DFT results

r2SCAN+U+rVV10 gives monoclinic Co₂RbCsCl₆ (space group #15) a magnetization M of 0.00 μB/atom. r2SCAN predicts that monoclinic Pt₃Rh₃Mo₂ (space group #6) has a wavelength at the reflectance minimum of 660 nm and a reflectance R(λ_dip) of 63 %. r2SCAN predicts that cubic InPtBa₂O₆ (space group #225) has a mean Ba Bader volume of 21.7 Å³, a mean Pt Bader volume of 11.4 Å³, a mean In Bader volume of 10.6 Å³ and a mean O Bader volume of 12.4 Å³. r2SCAN+U+rVV10 predicts that orthorhombic MoCuTeO₆ (space group #18) has an absolute difference between majority- and minority-spin VBM energies of 0.21 eV and an absolute difference between majority- and minority-spin CBM energies of 0.90 eV.